{"formula": "Sb4 Ta5", "sg": "I4/m, #87", "case": "neutral tantalum monovacancy (12-fold site), Sb-rich environment, 27 atoms per supercell", "xc": "DFT (r2SCAN)", "defect formation energy [eV]": 3.05}
{"formula": "PdHg", "sg": "P213", "case": "(001) surface, 13.0 Å film", "xc": "WC", "density of states within about 0.2 eV of the Fermi energy [states/eV per atom]": 0.301}
{"formula": "Ag2 Cd1 S3 Si1 Te1", "sg": "Cm, #8", "xc": "DFT (r2SCAN)", "average electron effective mass [mₑ]": 0.19}
{"formula": "Pd5 Se4", "sg": "P2₁/c, #14", "xc": "DFT (r2SCAN)", "lowest optical phonon frequency at Γ (imaginary shown as negative) [cm^-1]": 44.22}
{"formula": "Fe1 Ni5 Pd1 Pt1", "sg": "P4/mmm, #123", "case": "aluminum at the nickel position (next to 4 Fe and 8 Ni), substituted fraction x = 1/20", "xc": "PET-OMat-S (machine-learned potential)", "substitution energy [eV]": -1.35}
{"formula": "Ge2 Sc1", "sg": "P2₁/m, #11", "xc": "DFT (PBEsol)", "bulk modulus [GPa]": 90}
{"formula": "Cu2 Hf1 P2", "sg": "P-3m1, #164", "xc": "vdW-DF2", "density of states within about 0.2 eV of the Fermi energy [states/eV per atom]": 0.120}
{"formula": "Cd2 Pb1 S1 Te2", "sg": "P3m1, #156", "case": "(11-20) surface plane, 4.7 Å thick layer", "xc": "hybrid DFT (HSE06)", "calculated band-gap energy [eV]": 2.81}